orthorhombic Cs2NaAlAs2 (space group Ibam, #72), (010) facet
functional: band alignment in G0W0 (on r2SCAN's bands)
ionisation energy by G0W0: 2.41 eV
electron affinity by G0W0: -0.13 eV

orthorhombic bismuthyl nitrate (space group Pcca, #54), (010) facet
functional: band alignment in G0W0 (on r2SCAN's bands)
ionisation energy by G0W0: 10.05 eV
electron affinity by G0W0: 5.17 eV

tetragonal RaBa3SrO(O2)4 (space group P4/nmm, #129), (001) facet
functional: G₀W₀@r2SCAN, with the vacuum from r2SCAN
ionisation energy by G0W0: 5.84 eV
electron affinity by G0W0: 1.10 eV

orthorhombic RbLiO (space group Cmce, #64), (100) facet
functional: G₀W₀@r2SCAN, with the vacuum from r2SCAN
ionisation energy by G0W0: 3.11 eV
electron affinity by G0W0: -1.74 eV

trigonal InAlTeO6 (space group P312, #149), (0001) facet
functional: band alignment in G0W0 (on r2SCAN's bands)
remark: about 0.7 eV less on a face of like energy
ionisation energy by G0W0: 9.63 eV
electron affinity by G0W0 at the most stable face: 4.96 eV

tetragonal aluminum nitride (space group P4/nmm, #129), (001) facet
functional: band alignment in G0W0 (on r2SCAN's bands)
ionisation energy by G0W0: 7.65 eV
electron affinity by G0W0 at the most stable face: 2.51 eV
experiment: AlN (P63mc): ionisation energy = 9.5 eV (air-exposed epitaxial film, unchanged after sputter and anneal, synchrotron ARUPS); AlN (phase not stated): electron affinity = 1.9 eV (clean surface, approximate)

triclinic Ba8Bi4Rh3IrO20 (space group P1, #1), (001) facet
functional: band alignment in G0W0 (on r2SCAN's bands)
remark: from the mean of two faces 0.6 eV apart
ionisation energy by G0W0: 2.85 eV
electron affinity by G0W0: 1.95 eV

NaPrTe2 (space group Fd-3m), (100) surface
functional: band alignment in G0W0 (on r2SCAN's bands)
remark: 4f levels left out
ionisation energy by G0W0: 5.84 eV
electron affinity by G0W0 at the most stable face: 3.58 eV

triclinic MgNiIn4Al4F30 (space group P-1, #2), (11-2) facet
functional: band alignment in G0W0 (on r2SCAN's bands)
remark: about 0.9 eV more on a face of like energy
ionisation energy by G0W0: 12.30 eV
electron affinity by G0W0: 6.82 eV

monoclinic BiVMoO7 (space group P21, #4), (001) facet
functional: band alignment in G0W0 (on r2SCAN's bands)
ionisation energy by G0W0: 9.36 eV
electron affinity by G0W0 at the most stable face: 6.64 eV

monoclinic InBrF2 (space group Cc, #9), (010) facet
functional: band alignment in G0W0 (on r2SCAN's bands)
ionisation energy by G0W0: 10.18 eV
electron affinity by G0W0 at the most stable face: 5.97 eV

monoclinic Pr4PdO7 (space group C2/m, #12), (20-1) facet
functional: band alignment in G0W0 (on r2SCAN's bands)
remark: the crystal distorts in a learned potential; 4f levels left out
ionisation energy by G0W0: 5.58 eV
electron affinity by G0W0: 3.37 eV
barrier for holes from silicon by G0W0 at the most stable face: -0.35 eV
limiting barrier from silicon by G0W0: -0.35 eV
barrier for electrons from silicon by G0W0 at the most stable face: 1.25 eV